FeB-type MnB [Pnma], +1% biaxial strain in the (100) plane
functional: PET-OMat-S (machine-learned potential)
lowest zone-center optical phonon frequency (negative if imaginary): 226.4 cm^-1

Pt2PdZn4 [I4/mmm]
functional: PET-OMAD-S (machine-learned potential)
lowest zone-center optical phonon frequency (negative if imaginary): 47.64 cm^-1

BaSrNiGa [R3m], at 2 GPa
functional: HSE06
lowest zone-center optical phonon frequency (negative if imaginary): 50.36 cm^-1

AgCuZnAl [F-43m]
functional: PET-OMat-S (machine-learned potential)
lowest zone-center optical phonon frequency (negative if imaginary): 108.3 cm^-1

Zr4CO [P2/m]
functional: MACE-MPA-0 (machine-learned potential)
lowest zone-center optical phonon frequency (negative if imaginary): 111.4 cm^-1

AgY2Sc [P4/mmm]
functional: PET-MAD-S 1.6 (machine-learned potential)
lowest zone-center optical phonon frequency (negative if imaginary): 89.24 cm^-1

Sn4Si3C [P3m1], +2.25% biaxial strain parallel to (0001), zero out-of-plane strain
functional: PBEsol
lowest zone-center optical phonon frequency (negative if imaginary): 44.17 cm^-1

WRu2Ni [I4/mmm]
functional: PET-OMat-S (machine-learned potential)
lowest zone-center optical phonon frequency (negative if imaginary): 126.8 cm^-1

ZrSn2O6 [P-31m], constrained to the ZrGe2O6 lattice
functional: PBEsol
lowest zone-center optical phonon frequency (negative if imaginary): 54.15 cm^-1

WTi4 [C2/m], constrained to the WMo4 lattice
functional: r²SCAN
lowest zone-center optical phonon frequency (negative if imaginary): 90.25 cm^-1

TiNi4Au [F-43m]
functional: PET-OMat-S (machine-learned potential)
lowest zone-center optical phonon frequency (negative if imaginary): 93.76 cm^-1

In4P3As [P3m1], +1.6% [0001] uniaxial strain
functional: GFN1-xTB (tight binding)
lowest zone-center optical phonon frequency (negative if imaginary): 30.84 cm^-1

H2HgNCl [Pmma], -0.5% [010] uniaxial strain
functional: rVV10
lowest zone-center optical phonon frequency (negative if imaginary): 42.62 cm^-1

Pb5S4Se [R-3m]
functional: PET-OMAD-S (machine-learned potential)
lowest zone-center optical phonon frequency (negative if imaginary): 30.87 cm^-1

CS2 [Cmce]
functional: PET-OMAD-S+D3(BJ) (machine-learned potential)
remark: doubtful: it relaxed to a cell whose proportions differ from the given one's by over 8%
lowest zone-center optical phonon frequency (negative if imaginary): 43.24 cm^-1

Fe2NiPd [Cmmm], on the lattice of Fe2PtPd
functional: r²SCAN
lowest zone-center optical phonon frequency (negative if imaginary): 92.25 cm^-1